AlCuPdIr (F-43m), +1% uniaxial strain along [110] by LAK → D(E) averaged from about 0.2 eV below to about 0.2 eV above E_F 0.354 states/eV per atom, average v_F 5.815 10⁵ m/s
anti-CdI2-type Ta2C by HSEsol (remark: doubtful) → average v_F 4.715 10⁵ m/s
SnTiMg2 (P4/mmm) by vdW-DF3-opt2 → atomic volume 19.6 Å³ per atom
Zn2TiHf (P4mm) by PBEsol (remark: without LO-TO splitting) → highest-frequency Γ mode without LO–TO splitting 242 cm-1
CsCl-type CaO by HSE06 (remark: doubtful: it includes the strain energy of another functional's geometry) → relative energy (rocksalt phase = 0) 498.6 meV/atom
InSn2Au (P4/mmm) by PBEsol → bulk modulus K 70 GPa
NaCrTiS4 (Cm), at 10 GPa by PBEsol → magnetization M 0.43 μ_B/atom
In2PSb (C2/m) by LDA → D(E) averaged from about 0.4 eV below to about 0.4 eV above E_F 0.454 states/eV per atom
Al2Pt2LaSc (P-3m1) by mBEEF → D(E) averaged from about 0.2 eV below to about 0.2 eV above E_F 0.729 states/eV per atom
NiPtLaSi (R3m) by PET-OMat-S (machine-learned potential) → bulk modulus K 106 GPa
In3Pd2 (P-3m1), -1.6% biaxial strain in the (0001) plane by PBEsol (remark: doubtful: the k-mesh, or the interpolation on it, may be too coarse; without LO-TO splitting) → highest-frequency Γ mode without LO–TO splitting 190 cm-1
KRbLaSbSe4 (P2/m) by r²SCAN → D_calc 4.543 g/cc, average nearest-neighbor distance 3.065 Å, lattice parameter a 7.544 Å, length of lattice vector b 4.347 Å, c 8.207 Å, interaxial angle β in the conventional cell 107.8 deg
MgLa (Cmcm), on the lattice of LaIn by HSE06 → computed band-gap energy 0.00 eV; vs experiment: unstrained MgLa (Pm-3m): band gap 0 eV (a metal, no gap)
Mg2SSe (I4_1/amd), at 2 GPa by PBEsol (remark: without LO-TO splitting) → highest-frequency Γ mode without LO–TO splitting 302 cm-1
PtCu4 (C2/m) by SevenNet-l3i5 (machine-learned potential) → atomic volume 12.6 Å³ per atom
Ca4Zn3HgAs4 (P1) by HSE06 → atomic volume 23.8 Å³ per atom
Ti4N (Pm-3m) by PET-OMAD-S (machine-learned potential) → atomic volume 14.0 Å³ per atom
NaLiBe2P2 (P-3m1) by PBEsol → ε_s 14.4
SnRh2Y (I4/mmm), +3% shear strain between [110] and [001] by PET-OMAD-S (machine-learned potential) (remark: without LO-TO splitting) → highest-frequency Γ mode without LO–TO splitting 210 cm-1
rock-salt ZrC, -2% uniaxial strain along [111] by PBEsol → lowest zone-center optical phonon frequency (negative if imaginary) 435.7 cm-1
Sr2K2NiO2Se2 (I4/mmm) by PBEsol+DMFT → largest long-lived d-shell local moment in the paramagnetic state 1.882 μB, largest instantaneous d-electron local moment 1.915 μB
ScSnTe (P4/nmm), at 4 GPa by PBEsol → lowest zone-center optical phonon frequency (negative if imaginary) 51.30 cm-1
AgMgCl3 (R-3), +1.5% biaxial strain in the (0001) plane by PBEsol → energy difference ΔE with respect to the unstrained lattice 1.765 meV/atom, average in-plane stress (tensile positive) 0.887 GPa
ZnCdMgS3 (P3m1), -3.6% biaxial strain in the (0001) plane by r²SCAN → lattice parameter a 3.835 Å, c 10.10 Å, D_calc 3.850 g/cc, average nearest-neighbor distance 2.382 Å, shortest Cd nearest-neighbour distance 2.492 Å, maximum first-shell Cd–neighbour separation r_max 2.514 Å
WPtS2Se2 (C2/m) by rVV10 → formation energy from the elements -0.28 eV per atom
SrSeO4 (I4_1/a), -0.75% biaxial strain in the (001) plane by r²SCAN → energy difference ΔE with respect to the unstrained lattice 0.749 meV/atom, average in-plane stress (tensile positive) -1.163 GPa
B3GaP4 (P3m1) by SevenNet-0 (machine-learned potential) (remark: without LO-TO splitting) → highest-frequency Γ mode without LO–TO splitting 671 cm-1
ZnMn4SSeTe3 (Cm) by r²SCAN (remark: not the ground state; without LO-TO splitting) → highest-frequency Γ mode without LO–TO splitting 284 cm-1
Cu3As (P6_322) by SG4 → D(E) averaged from about 0.2 eV below to about 0.2 eV above E_F 0.424 states/eV per atom
Te2SbAsI2 (Pm) by SevenNet-l3i5+D3(BJ) (machine-learned potential) → atomic volume 33.6 Å³ per atom
AlAgCd2Te4 (I-42m) by MVS → electron effective mass 0.19 mₑ
BiLaO2Se (I4mm) by HSE06 → computed smallest direct gap 2.330 eV